Simulation summary

Ru2PtNi (Pmmm) by HSE06 → mean magnitude of the group velocity on the Fermi surface 5.422 10⁵ m/s
Hf3SiO8 (P-43m), in the Hf3GeO8 lattice by DD-RSH-CAM → calculated lowest direct band-gap energy E_dir 7.066 eV
rhombohedral potassium niobium oxide, under uniaxial strain of +0.5% in the [1-100] direction by AM05 (remark: doubtful: the cells may differ in a second way, such as a distortion that only some of them made, so their differences needn't come from the stated change) → strain energy per atom 0.003 meV per atom, uniaxial tensile stress (negative in compression) 0.136 GPa
Sc3Pd2Zn3Si (P-62m) by TM (remark: doubtful) → density of states within about 0.2 eV of the Fermi energy 0.475 states/eV per atom
LaYO2Te (I4mm) by r2SCAN+D3(BJ) → average volume per atom 20 Å³ per atom
LiTiRhPb (F-43m), in the LiZrRhPb lattice by rMS-RPBEl → calculated E_g 1.0 eV
InGa4AlP6 (P3m1) by r2SCAN+SOC → hole effective mass (harmonic mean over directions) 0.350 mₑ
ordered Hf0.5Ti1.5C (Pm) by r2SCAN → electron-phonon coupling constant λ 0.413, electronic MFP λ_e (T = 300 K) 4.289 nm
HfSnO4 (P21/c) by HSE06 → calculated lowest direct band-gap energy E_dir 4.379 eV
Hf2Ti2GeSi (P4mm) by HSE06 → density of states within about 0.2 eV of the Fermi energy 0.638 states/eV per atom, G_H 79.64 GPa, Young's modulus E in the Hill approximation 202.0 GPa, elastic stiffness constant C11 205.9 GPa, elastic stiffness constant C12 116.9 GPa, elastic stiffness constant C13 90.56 GPa
TaSi (Immm) by AM05 → average volume per atom 16 Å³ per atom
TaNi5 (Cmmm) by AM05 → density of states within about 0.2 eV of the Fermi energy 0.797 states/eV per atom